DFT results

| Crystal | Space group | Case | Theory | Remark | Result |
|---|---|---|---|---|---|
| IrSi3As3 | P21 | - | r²SCAN | - | cell volume per atom 18.6 Å³/atom |
| AgInAl$_4$Te$_8$ (silver indium aluminum telluride) | C2 | - | strained cells' levels (r2SCAN, without spin-orbit coupling) | - | deformation potential Ξ of the conduction band 2.6 eV |
| Rb2Sn4TeCl8 | P-1 | - | HSEsol | - | E$_f$ -1.20 eV/atom |
| BaSnIr$_2$O$_6$ (barium tin iridium oxide) | C2/m | - | HSE | - | calculated smallest valence-to-conduction band separation at the same k-point 3.08 eV |
| Cu$_2$ZnGaSi$_2$P$_3$S$_3$ | P2 | - | HSE | - | limited electron density-of-states effective mass (HSE06) 0.17 m0 |
| La$_3$Ti$_2$Ge$_2$Si$_2$N$_{11}$ | Pba2 | - | HSE06, on the structure from r2SCAN, of the electrons alone, at long wavelengths | - | birefringence at the HSE06 level 0.026; n$_{HSE06}$ 2.359 |
| Ba2CdAs2 | Pm | (101) surface | r²SCAN | may be polar | specific surface energy 0.56 J m⁻² |
| LaThGe$_2$MoN$_7$(010) | Cmm2 | - | r²SCAN | - | specific surface energy 1.73 J m⁻² |